First-principles data

Se(111) surface in Pm-3m, No. 221, 12.9 Å film by DFT-PBEsol (remark: doubtful) -> DOS near EF (about ±0.2 eV) 0.422 states/eV per atom
LuMn2Ge2(100) surface in I4/mmm, No. 139, 5.8 Å film by DFT-r2SCAN -> DOS near EF (about ±0.2 eV) 0.563 states/eV per atom, near-EF spin polarization 6.23 %, maximum site-projected spin moment 3.897 μ_B
Pd2Au3Sn2(001) surface in C2/m, No. 12, 7.7 Å film by DFT-PBEsol -> DOS near EF (about ±0.2 eV) 0.426 states/eV per atom
Ir3Co in R-3m by DFT-PBEsol -> DOS near EF (about ±0.2 eV) 1.028 states/eV per atom, mean Fermi speed 5.071 10⁵ m/s, near-EF spin polarization -12.67 %, maximum site-projected spin moment 1.508 μ_B
Mg8La in I4/mmm, (110) surface, 13.6 Å film by optB88-vdW -> DOS near EF (about ±0.2 eV) 0.572 states/eV per atom
Au2GeBi2(010) surface in P-1, No. 2, 6.0 Å film by DFT-PBEsol (remark: doubtful) -> DOS near EF (about ±0.2 eV) 0.502 states/eV per atom
SrYPt2P2(11-20) surface in P-3m1, No. 164, 6.1 Å film by DFT (LDA) -> DOS near EF (about ±0.2 eV) 0.787 states/eV per atom
Zr2PdAl2 in P4/mbm, (100) surface, 16.2 Å film by DFT-r2SCAN -> DOS near EF (about ±0.2 eV) 0.484 states/eV per atom
B19 MoRh(001) surface, 19.1 Å film by HISS -> DOS near EF (about ±0.2 eV) 0.659 states/eV per atom
BaSr2Cu in R-3m, No. 166 by r2SCAN+SOC -> DOS near EF (about ±0.2 eV) 1.054 states/eV per atom, mean Fermi speed 2.590 10⁵ m/s
Hf3Co2Zn3 in P-62m, No. 189 by DFT-r2SCAN -> DOS near EF (about ±0.2 eV) 0.654 states/eV per atom
Zr2NbAu(110) surface in P4/mmm, No. 123, 9.7 Å film by SCAN+rVV10 -> DOS near EF (about ±0.2 eV) 1.133 states/eV per atom
NiSn, (11-20) slab, about 14 Å thick, with Sb for the outermost Sn by DFT-PBEsol (remark: doubtful) -> DOS near EF (about ±0.2 eV) 0.627 states/eV per atom
MgY2Au, (110) film, about 8 Å thick, with Pd for the outermost Au by DFT-HSE06 (remark: doubtful) -> DOS near EF (about ±0.2 eV) 0.788 states/eV per atom
TiTaNbRu3(110) surface in P4mm, No. 99, 6.5 Å film by r2SCAN+SOC (remark: doubtful) -> DOS near EF (about ±0.2 eV) 0.770 states/eV per atom
La2Pd6In in P-3m1 by DFT-PBEsol (remark: doubtful) -> DOS near EF (about ±0.2 eV) 0.319 states/eV per atom
TiMoN(100) surface in P4/nmm, No. 129, 7.6 Å film by DFT (LDA) -> DOS near EF (about ±0.2 eV) 0.750 states/eV per atom
Ba5AgZn4(110) surface in P4/mmm, No. 123, 11.3 Å film by DFT-HSE06 -> DOS near EF (about ±0.2 eV) 0.875 states/eV per atom
RhTeS2(11-20) surface in R-3m, No. 166, 8.8 Å film by GAM -> DOS near EF (about ±0.2 eV) 0.317 states/eV per atom
YbAuSb, (10-10) film, about 8 Å thick, with Pd for the outermost Au by DFT-HSE06 (remark: doubtful) -> DOS near EF (about ±0.2 eV) 0.574 states/eV per atom
η-AuSn4 in Ccce, No. 68 by DFT-PBEsol -> DOS near EF (about ±0.2 eV) 0.443 states/eV per atom
Nb5Cu in P4/mmm, (110) surface, 9.3 Å film by DFT (LDA) -> DOS near EF (about ±0.2 eV) 1.101 states/eV per atom
TiNb2 in Cmcm, No. 63 by DFT-PBEsol -> DOS near EF (about ±0.2 eV) 1.526 states/eV per atom
fluorite PaO2(111) surface, 12.5 Å film by r2SCAN+D4 -> DOS near EF (about ±0.2 eV) 0.885 states/eV per atom
Ba2Au5Ga(100) surface in I4mm, No. 107, 16.3 Å film by r2SCAN+SOC (remark: doubtful) -> DOS near EF (about ±0.2 eV) 0.332 states/eV per atom
Ag4CuIn in P3m1, (11-20) surface, 5.9 Å film by HSE12 (remark: doubtful) -> DOS near EF (about ±0.2 eV) 0.289 states/eV per atom
CoPt3 in R-3m, (11-20) surface, 8.2 Å film by SOGGA -> DOS near EF (about ±0.2 eV) 1.380 states/eV per atom, near-EF spin polarization -28.43 %, maximum site-projected spin moment 2.125 μ_B
Ti in R-3m, No. 166 by HSE12s -> DOS near EF (about ±0.2 eV) 0.747 states/eV per atom, mean Fermi speed 3.645 10⁵ m/s
MgYAu4Zn2, (11-20) film, about 9 Å thick, with Cd for the outermost Au by MS-B86bl -> DOS near EF (about ±0.2 eV) 0.375 states/eV per atom
Pt2Pd8Sn(001) surface in C2/m, No. 12, 11.9 Å film by optB88-vdW -> DOS near EF (about ±0.2 eV) 1.419 states/eV per atom
LuLaO2 in R-3m by DFT-PBEsol -> DOS near EF (about ±0.2 eV) 0.259 states/eV per atom, VRH shear modulus G 98.30 GPa, Young's modulus (Voigt–Reuss–Hill average) 238.4 GPa, second-order elastic constant C11 278.4 GPa, second-order elastic constant C12 67.51 GPa, second-order elastic constant C13 84.42 GPa
Tb2O3 in P-3m1, (0001) surface, 17.3 Å film by DFT-PBEsol -> DOS near EF (about ±0.2 eV) 2.641 states/eV per atom, near-EF spin polarization -100 %, maximum site-projected spin moment 5.820 μ_B